DFT results

When Zn2SeTe (space group P3m1) is calculated with LDA, the ΔH_f is -0.5 eV/atom.

When tetragonal ordered In₀.₆Al₀.₄P (space group I4̄m2) is calculated with r2SCAN+D4, the ΔH_f is -0.5 eV/atom.

We ran PBEsol on tetragonal Ti₅Ni₃ (space group P4/mmm) and found that its ΔH_f is -0.3 eV/atom.

We ran vdW-DF-cx on trigonal Ga₃N₂P (space group P31m) (remark: doubtful: it includes the strain energy of another functional's geometry) and found that its ΔH_f is -0.4 eV/atom.